Calculated properties

Li-Cu compound LiCu₃ (Fmmm, no. 69), point defect V_Cu[0] (site 2 of 2), -0.5% biaxial strain in the (110) plane, 32-atom supercell; GGA-PBE; avg. 1NN radial relaxation around the defect (+ outward, − inward): -0.008 angstrom; largest displacement of a host atom: 0.125 angstrom
ordered Mg₀.₅Cd₀.₅S₀.₅Se₀.₅ (Pmm2, no. 25), point defect Mg_Cd[0], supercell size: 32 atoms; r²SCAN; calculated largest eigenvalue gap in the neighborhood of the Fermi level: 2.275 eV; calculated energy of the lowest unoccupied state relative to the highest occupied state: 2.275 eV
BaSiN₂ (Cmce, no. 64); GGA-PBE (remark: doubtful: it includes the strain energy of another functional's geometry); E_f: -1.16 eV/atom
ordered Sc₀.₄In₀.₂Al₀.₄N (Cm, no. 8); PBE0; calculated bandgap: 3.60 eV
SnSi3Ge4 (P-43m); GGA-PBEsol; E_f: 0.07 eV/atom
ordered Sn₀.₂₅Si₀.₇₅ (P3m1, no. 156); GGA-PBEsol (remark: doubtful: it includes the strain energy of another functional's geometry); ΔH_mix from the P63/mmc end members Si and Sn: 131.1 meV per atom
SiGe (R-3m), (0001) surface, 12.8 Å film, hydrogen-capped; GGA-PBEsol; electron affinity χ: 3.64 eV
hafnium niobium carbide (HfNbC₂) (Pmmn, no. 59), point defect V_Hf[0], supercell size: 32 atoms, reference: pure elements; optB88-vdW (remark: doubtful: it includes the strain energy of another functional's geometry); E_form: 6.73 eV